Simulation summary

Ti3TaSn2 [P-3m1]; rev-vdW-DF2; mean density of states in a window of roughly ±0.2 eV centred on EF: 0.755 states/eV per atom
cubic C1 Hf1 N3 Ti3 [Pm-3m, cubic], fixed HfZr3CN3 cell; PBEsol; mean density of states in a window of roughly ±0.2 eV centred on EF: 0.439 states/eV per atom
cubic CoSn2 (cobalt distannide) [Fm-3m, cubic], +0.5% isotropic strain within the (001) plane; SCAN+rVV10; mean density of states in a window of roughly ±0.2 eV centred on EF: 0.552 states/eV per atom; mean carrier speed at the Fermi energy: 5.928 10⁵ m/s; E(ε) − E(0): 1.152 meV per atom; average in-plane stress (tensile positive): 1.013 GPa
cubic As3 Sc4 Se1 [Pm-3m, cubic]; LDA; mean density of states in a window of roughly ±0.2 eV centred on EF: 0.225 states/eV per atom; polycrystalline shear modulus in the Voigt-Reuss-Hill approximation: 64.22 GPa; Hill-averaged Young's modulus: 158.9 GPa; elastic stiffness coefficient c11: 236.3 GPa; elastic stiffness coefficient c12: 32.83 GPa; elastic stiffness coefficient c44: 46.79 GPa
tetragonal Ga2 La1 Y1 [P4/mmm, tetragonal]; PBEsol; mean density of states in a window of roughly ±0.2 eV centred on EF: 0.534 states/eV per atom; mean carrier speed at the Fermi energy: 4.022 10⁵ m/s; polycrystalline shear modulus in the Voigt-Reuss-Hill approximation: 33.66 GPa; Hill-averaged Young's modulus: 86.16 GPa; elastic stiffness coefficient c11: 87.40 GPa; elastic stiffness coefficient c12: 53.72 GPa
tetragonal C4 Mo1 Nb1 Ta2 [P4/mmm, tetragonal]; mBEEF; mean density of states in a window of roughly ±0.2 eV centred on EF: 0.363 states/eV per atom
monoclinic C1 Si7 [Cm, monoclinic]; GFN1-xTB (tight binding); mean density of states in a window of roughly ±0.2 eV centred on EF: 0.043 states/eV per atom
hexagonal In1 Mg2 [P-62m, hexagonal]; HSE12 (remark: doubtful); mean density of states in a window of roughly ±0.2 eV centred on EF: 0.263 states/eV per atom
WAg2Ni [Pmmm]; r²SCAN; mean density of states in a window of roughly ±0.2 eV centred on EF: 0.777 states/eV per atom; mean carrier speed at the Fermi energy: 3.310 10⁵ m/s; Drude plasma energy ħω_p averaged over directions: 4.681 eV; ρ0λ averaged over transport directions: 9.826 10⁻¹⁶ Ω m²
monoclinic ordered PtSi0.75Ge0.25 [Pm, monoclinic]; PBEsol; mean density of states in a window of roughly ±0.2 eV centred on EF: 0.231 states/eV per atom
rhombohedral Cl1 La2 O1 [R-3m, rhombohedral]; BEEF-vdW; mean density of states in a window of roughly ±0.2 eV centred on EF: 0.784 states/eV per atom; mean carrier speed at the Fermi energy: 3.443 10⁵ m/s; Drude plasma energy ħω_p averaged over directions: 4.107 eV; ωp (basal plane): 4.217 eV; c-axis Drude plasma frequency: 3.877 eV; ρ0λ averaged over transport directions: 12.66 10⁻¹⁶ Ω m²
Zn3SiAl [P63mc], on the lattice of Zn3GaAl; SG4 (remark: doubtful: the k-mesh, or the interpolation on it, may be too coarse); mean density of states in a window of roughly ±0.2 eV centred on EF: 0.283 states/eV per atom
Ti2InC [P63/mmc]; r²SCAN+rVV10; mean density of states in a window of roughly ±0.2 eV centred on EF: 0.293 states/eV per atom
tetragonal Ir2 Mo1 V1 [P4/mmm, tetragonal], fixed NbVIr2 cell; optB86b-vdW; mean density of states in a window of roughly ±0.2 eV centred on EF: 0.939 states/eV per atom; mean carrier speed at the Fermi energy: 4.095 10⁵ m/s
tetragonal Co2 Cs1 P2 [I4/mmm, tetragonal], uniaxial strain ∥ [001]: -1.6%; GAM; mean density of states in a window of roughly ±0.2 eV centred on EF: 0.663 states/eV per atom; E(ε) − E(0): 1.297 meV per atom; uniaxial tensile stress (negative in compression): -1.116 GPa
PdNiAuIn [Pmmm]; AM05; mean density of states in a window of roughly ±0.2 eV centred on EF: 0.281 states/eV per atom
CsCl-type titanium aluminide; r²SCAN; mean density of states in a window of roughly ±0.2 eV centred on EF: 0.957 states/eV per atom; mean carrier speed at the Fermi energy: 3.144 10⁵ m/s
monoclinic Mo2 Nb5 V1 [C2, monoclinic], uniaxial strain ∥ [100]: -3%; r²SCAN+rVV10; mean density of states in a window of roughly ±0.2 eV centred on EF: 0.916 states/eV per atom
cubic Ir1 Mn1 Te1 [F-43m, cubic]; HSE06; mean density of states in a window of roughly ±0.2 eV centred on EF: 0.380 states/eV per atom; spin polarization near EF: 63.95 %; polycrystalline shear modulus in the Voigt-Reuss-Hill approximation: 34.52 GPa; Hill-averaged Young's modulus: 94.80 GPa; elastic stiffness coefficient c11: 166.5 GPa; elastic stiffness coefficient c12: 103.6 GPa
orthorhombic Sb1 Sc3 Se2 [Immm, orthorhombic], 0.5 GPa; HSE06; mean density of states in a window of roughly ±0.2 eV centred on EF: 0.422 states/eV per atom
tetragonal Ni1 Si2 Ti1 [P4/nmm, tetragonal]; r²SCAN+rVV10; mean density of states in a window of roughly ±0.2 eV centred on EF: 0.688 states/eV per atom
tetragonal Ge1 Si1 W1 [I4mm, tetragonal]; rev-vdW-DF2; mean density of states in a window of roughly ±0.2 eV centred on EF: 0.190 states/eV per atom; mean carrier speed at the Fermi energy: 4.620 10⁵ m/s
tetragonal Ag2 Ba1 Sn2 [I4/mmm, tetragonal], -1.5% isotropic strain within the (100) plane; TM; mean density of states in a window of roughly ±0.2 eV centred on EF: 0.364 states/eV per atom; E(ε) − E(0): 5.651 meV per atom; average in-plane stress (tensile positive): -2.084 GPa
CaRu2GeAs [I4mm], +1% biaxial strain in the (100) plane; optB88-vdW; mean density of states in a window of roughly ±0.2 eV centred on EF: 0.578 states/eV per atom; E(ε) − E(0): 1.935 meV per atom; average in-plane stress (tensile positive): 1.625 GPa
cubic Ca1 In3 [Pm-3m, cubic]; r²SCAN; mean density of states in a window of roughly ±0.2 eV centred on EF: 0.416 states/eV per atom; mean carrier speed at the Fermi energy: 10.14 10⁵ m/s; Drude plasma energy ħω_p averaged over directions: 7.386 eV; ρ0λ averaged over transport directions: 10.32 10⁻¹⁶ Ω m²
trigonal Ag2 Al3 Cu1 [P-3m1, trigonal], fixed Pd2CuAl3 cell; PBEsol; mean density of states in a window of roughly ±0.2 eV centred on EF: 0.324 states/eV per atom; Drude plasma energy ħω_p averaged over directions: 6.506 eV; ωp (basal plane): 6.530 eV; c-axis Drude plasma frequency: 6.457 eV; ρ0λ averaged over transport directions: 10.62 10⁻¹⁶ Ω m²; basal-plane resistivity scaling figure of merit (ρ0λ): 10.49 10⁻¹⁶ Ω m²
rhombohedral La2 Ni1 Te1 [R-3m, rhombohedral]; PBEsol; mean density of states in a window of roughly ±0.2 eV centred on EF: 0.583 states/eV per atom; mean carrier speed at the Fermi energy: 2.738 10⁵ m/s; polycrystalline shear modulus in the Voigt-Reuss-Hill approximation: 17.77 GPa; Hill-averaged Young's modulus: 48.44 GPa; elastic stiffness coefficient c11: 81.70 GPa; elastic stiffness coefficient c12: 43.12 GPa
tetragonal Sn2 Y1 Zn1 [P4/mmm, tetragonal], fixed MgYSn2 cell; r²SCAN; mean density of states in a window of roughly ±0.2 eV centred on EF: 0.419 states/eV per atom; mean carrier speed at the Fermi energy: 7.781 10⁵ m/s; Drude plasma energy ħω_p averaged over directions: 6.859 eV; ωp (basal plane): 7.166 eV; c-axis Drude plasma frequency: 6.198 eV; ρ0λ averaged over transport directions: 11.28 10⁻¹⁶ Ω m²
orthorhombic Mo4 Nb1 Ru1 [Cmm2, orthorhombic]; PBEsol+SOC; mean density of states in a window of roughly ±0.2 eV centred on EF: 0.977 states/eV per atom; maximum local spin moment: 0.379 Bohr magnetons; largest magnitude of the atomic orbital moment μL: 0.017 Bohr magnetons
orthorhombic Pd1 Pt1 Rh1 Zr1 [Pmmm, orthorhombic]; r²SCAN; mean density of states in a window of roughly ±0.2 eV centred on EF: 0.752 states/eV per atom; mean carrier speed at the Fermi energy: 3.435 10⁵ m/s; Drude plasma energy ħω_p averaged over directions: 4.346 eV; ρ0λ averaged over transport directions: 10.82 10⁻¹⁶ Ω m²
cubic Pd1 Sn1 [P213, cubic]; LDA; mean density of states in a window of roughly ±0.2 eV centred on EF: 0.294 states/eV per atom
hexagonal La1 Pt1 [P63/mmc, hexagonal]; HSE06; mean density of states in a window of roughly ±0.2 eV centred on EF: 0.471 states/eV per atom; mean carrier speed at the Fermi energy: 6.251 10⁵ m/s